First-principles data

[r²SCAN+U+rVV10] trigonal TiV2Cl6 [P-31m, no. 162]: lead of the lowest order, collinear or not, over parallel spins = 36 meV per magnetic atom
[r2SCAN] tetragonal NaMn2Ge2 [I4/mmm, no. 139]: lead of the lowest order, collinear or not, over parallel spins = 165 meV per magnetic atom
[r2SCAN] VSe [P63/mmc]: lead of the lowest order, collinear or not, over parallel spins = 240 meV per magnetic atom